Simulation summary

Crystal & Space group & System & Method & Remark & Result \\
\hline
R3m InGaZnO$_4$ with 25% of the Ga atoms replaced by Lu (3.1×10²¹ cm⁻³) & - & Ga and Zn each in their own layers, periodic dopant array in the neutral charge state, lattice constrained to that of the undoped crystal (r2SCAN) & r²SCAN & not checked against measurements & mean linear lattice strain if the cell were freed 1.084 %; lattice strain along c if the cell were freed 0.954 %; lattice strain perpendicular to c if the cell were freed 1.149 %; linear lattice strain per dopant density 3.53 Å³; computed change in the band gap from the dopants' lattice strain alone -0.122 eV \\
chlorine-on-oxygen substitutional defect in amorphous indium-gallium-zinc oxide (In:Ga:Zn molar ratio of 4:2:3) & - & at the oxygen site whose three bonds to indium measured 2.05, 2.10 and 2.11 Å before defect formation & HSE06 & a learned potential made the glass; not checked against measurements; one site in one model; in a larger cell the conduction band may take its electrons; includes a lasting rearrangement of the glass & transition level below conduction band (+1/-1) -0.79 eV \\
TaBe$_{12}$ intermetallic & I4/mmm & DFT-r2SCAN optimised crystal structure & r2SCAN + spin-orbit coupling + Boltzmann transport with a constant mean free path & not checked against measurements & transverse orbital magnetoresistance Δρ/ρ (averaged over three axes, with field times mean free path at 100 T nm) 2.0 %; transverse orbital magnetoresistance Δρ/ρ (averaged over three axes, with field times mean free path at 1000 T nm) 45 %; longitudinal orbital magnetoresistance Δρ/ρ (averaged over three axes, with field times mean free path at 100 T nm) 0.85 %; longitudinal orbital magnetoresistance Δρ/ρ (averaged over three axes, with field times mean free path at 1000 T nm) 25 % \\
the gas-phase dissociative ionization e⁻ + Mo(NtBu)F2 → MoF2⁺ + NtBu + 2 e⁻ & - & - & B2GP-PLYP-D3(BJ)//ωB97X-D3(BJ) & not checked against measurements & thermochemical threshold energy at 0 K 13.92 eV \\
bixbyite In2O3 & Ia-3 & S on O's site, with the pure elements as reservoirs & HSE06 & an unsure finite-size correction; not checked against measurements & formation energy with Fermi level at valence band top (charge +6) -4.10 eV \\
bare cubic TaN(100), distorted & - & reaction HfI4 → HfI3* + I*, surface cell area 1.54 nm² & r2SCAN+rVV10 & this method missed its lab check on barriers; a structure isn't fully relaxed; its electronic state is in doubt; the ideal slab's distortion is peculiar to this cell & transition-state energy (relative to the separated reactants) -3.85 eV \\
the gas-phase silylation GeCl4 + SiHCl3 → GeCl3SiCl3 + HCl & - & - & PBE0-D3(BJ)//ωB97X-D3(BJ) & not checked against measurements & activation enthalpy at 298 K (from separated reactants, singlet path) 239.7 kJ/mol \\
aqueous cleavage of the Sb-O bond of Sb(OH)2-OSb(OH)2 (a cluster model of the native oxide of a III-V compound of Sb) by H3PO4 & - & 1 M etchant, 3 more waters treated explicitly, associative channel, distinct from the lowest-lying path found & ωB97M-V/SMD//B3LYP-D4 & this method missed its lab check; rough, as a constrained structure stands in for a saddle & Gibbs energy barrier at 25 °C (largest rise from the reactants or any minimum reached first) 27.1 kJ/mol \\
InGaZnO$_4$ with an amorphous structure & - & Zn atom (bonded to 4 O; 3.99 Å from the defect) at an O vacancy (charge +2; the missing O was bonded to 2 Ga and 1 Zn; nearest metals Zn at 1.6 Å, Ga at 2.3 Å, Ga at 2.3 Å, Ga at 2.6 Å and Ga at 3.2 Å) & LAK on r2SCAN geometries & such values missed their lab check; a learned potential made the glass & quadrupole coupling C_Q of ⁶⁷Zn 23.6 MHz \\
Br-substituted α-Al$_2$O$_3$(0001) (initially bare, 2.9 O replaced per nm², 2 Br per replaced O) & - & 1.37 nm² supercell & r2SCAN+rVV10 & a rebuilt layer, which a real surface needn't reach & mean Bader charge (added Br bonded to 1 Al) -0.79 e; mean Br-Al bond length (added Br bonded to 1 Al) 2.238 Å \\
aqueous cleavage of the B-O bond of B(OH)2-OPO(OH)2 (a cluster model of borophosphosilicate glass) by OH⁻ & - & 3 added explicit waters, c(etchant) = 1 mol/L, along the associative path & LC-ωPBE-D3(BJ)/SMD//B3LYP-D4 & this method missed its lab check; the change with temperature is unreliable & log10 of the Eyring rate per bond in s⁻¹ (80 °C, 1 mol/L of etchant) 8.8 \\
amorphous oxide of In and Ga in the atomic ratio 1:1 & - & O atom (bonded to 2 In and 2 Ga; 3.35 Å from the defect) at interstitial H (charge +1; as a hydroxyl; nearest metals In at 2.7 Å, In at 2.7 Å, In at 2.7 Å, Ga at 3.0 Å and In at 3.3 Å) & r²SCAN & not checked against measurements; a learned potential made the glass; without the cell's charged background, about 0.2 eV higher per unit of positive charge; with the core hole its sign may differ & initial-state O 1s binding-energy shift (relative to its element's mean in the defect-free film) -0.18 eV; initial-state O 1s binding-energy shift (relative to the same atom without the defect) -0.26 eV \\
ruthenium & P6$_3$/mmc & Ag_Ru at the (10-12) CTB & PBEsol on r2SCAN geometries & not checked against measurements; the reference site may not be converged & segregation energy (on the tighter site in the fault plane, negative if bound) 0.096 eV; segregation energy (on the lowest site near the fault, negative if bound) -0.493 eV \\
2H-molybdenum disulphide & - & substitutional potassium on the molybdenum site & HSE06 & not converged with the cell's size; a lower state may be missing & transition level above valence band (-1/-2) 0.65 eV; transition level below conduction band (-1/-2) 0.80 eV \\
atomic oxygen adsorbed as a layer on Pt(111) & - & supercell area of 1.29 nm² & RPBE//rev-vdW-DF2 & lies above a mixture of thinner and denser layers in rev-vdW-DF2 & mean formation energy per adsorbate (12.4 per nm², against O2(g)) 0.02 eV; mean formation energy per adsorbate (13.2 per nm², against O2(g)) 0.11 eV \\
α-quartz silica & - & carbon–phosphorus defect pair (C$_{\mathrm{O}}$–P$_{\mathrm{Si}}$), charge 0, spin 1/2, about C1 symmetry, nucleus: O with 1 P at 1.58 Å and 1 Si at 1.65 Å, 2.64 Å from the atom with the most spin & r2SCAN on HSE06 geometries & - & quadrupole coupling eQVzz/h of ¹⁷O -6.75 MHz; net spin on the atom (in its Voronoi cell) 0.031 electrons \\
Hf(NEtMe)4 adsorbed on bare AlN(10-10) & - & non-dissociative adsorption, θ = 0.59 nm⁻² & ωB97M-V//r2SCAN+rVV10 & not checked against measurements; partly dissociated, with a bond stretched by over 18%; at best metastable, as a reacted form is lower in r2SCAN+rVV10 & adsorption energy (negative if bound) -5.88 eV \\
molybdenum disilicide & I4/mmm & vacancy-mediated migration of ruthenium, Mo-substitutional, in a pair with V_Mo, rich limits at Δμ$_i$ = 0 or zero vacancy formation energy, whichever is reached first, without other compounds & r²SCAN & this method missed its lab check; may not be converged with the cell's size; an upper bound; diffusion in real samples may be far faster & activation energy of diffusion with equilibrium vacancies (Mo-rich) 10.09 eV; activation energy of diffusion with equilibrium vacancies (Si-rich) 8.68 eV \\
H/Si(100)-(2×1) at one H per dimer atom & - & reaction Si-H* + SiMe3(NMe2) → Si-SiMe3* + HNMe2 (SiMe3(NMe2) = (dimethylamino)trimethylsilane), surface cell area 1.18 nm² & ωB97M-V//r2SCAN+rVV10 & not checked against measurements & reaction energy (from the separated reactants to the adsorbed products) -0.23 eV; reaction energy (from the separated reactants to the separated products) 0.10 eV; desorption energy of the gaseous product 0.33 eV \\
loss of one CH$_3$CH(CH$_2$)CH$_3$ ligand from Al(CH$_3$CH(CH$_2$)CH$_3$)2(Me-amd)* to give Al(CH$_3$CH(CH$_2$)CH$_3$)(Me-amd)* + CH$_3$CH(CH$_2$)CH$_3$* on Al$_3$Sc(111) (Al/Sc-terminated) & - & Me-amd: N,N'-dimethylacetamidinate & harmonic transition-state theory on r2SCAN+rVV10//rev-vdW-DF2 & the same calculation in rev-vdW-DF2 missed its lab check on barriers & log10 of the forward rate constant in s⁻¹ (200 °C) 4.9; log10 of the forward rate constant in s⁻¹ (300 °C) 6.2; log10 of the forward rate constant in s⁻¹ (400 °C) 7.1; log10 of the backward rate constant in s⁻¹ (300 °C, per site at unit coverages) 0.6; log10 of the reaction probability per collision from the gas (300 °C) -1.4 \\
In-Ga-Zn oxide (amorphous, 2:1:1 metal atomic ratio) & - & O atom (bonded to 3 In; 3.80 Å from the defect) at an O vacancy (charge +2; the missing O was bonded to 3 In and 1 Zn; nearest metals In at 2.2 Å, In at 2.2 Å, In at 2.4 Å, Zn at 2.9 Å and In at 3.6 Å) & HSE06 on r2SCAN geometries & such values missed their lab check; a learned potential made the glass; includes a lasting rearrangement of the glass & quadrupole coupling C_Q of ¹⁷O 3.17 MHz \\
gas-phase dissociation Si(vinyl)F3⁻ → Si(vinyl)F2⁻ + F & - & - & ωB97M-V//ωB97X-D3(BJ) & not checked against measurements; the ion is at best metastable; a dipole-bound anion wouldn't show in this basis & dissociation energy at 0 K 5.04 eV \\
clean Cu(111) & - & S atom (bonded to 3 O and C) of intact adsorbed MeSO3H, θ = 1.14 nm⁻² & r2SCAN on r2SCAN+rVV10 geometries & - & Bader charge of S (ground state) 3.15 e; Bader charge of S (with the core hole, counting its charge) 2.27 e; adsorbate's gain of Bader electrons with the core hole (which overstates the charge transfer) 0.42 \\
carbon dangling bond with three silicon back bonds near the interface between SiO$_2$ and the polar surfaces of 4H-SiC & - & 0.8 Å into the 4H-SiC from interface 2, the C face, (000-1), of 4H-SiC against SiO2, total charge -1, reaction: C-H + H in a bond of the channel → bare C + H2 & r2SCAN + harmonic transition-state theory & one path at one site in one model; only H's modes are counted; no tunnelling; the same calculation in HSE06 missed its lab check & kinetic isotope effect on the forward rate, hydrogen over deuterium (at 125 °C) 5.8; kinetic isotope effect on the forward rate, hydrogen over deuterium (at 400 °C) 2.8; kinetic isotope effect on the reverse rate, hydrogen over deuterium (at 125 °C) 3.4; kinetic isotope effect on the reverse rate, hydrogen over deuterium (at 400 °C) 2.4 \\